DFT results

Hf2Al3C4 (P6_3/mmc) by DFT (r2SCAN) -> enthalpy of formation -0.67 eV atom⁻¹